Calculated properties

monoclinic LaYTaNbO8 (C2, No. 5)
functional: LAK
remark: doubtful: it includes the strain energy of another functional's geometry
LaYNb2O8–LaYTa2O8 mixing energy (C2 endmembers as reference): 0.306 meV atom⁻¹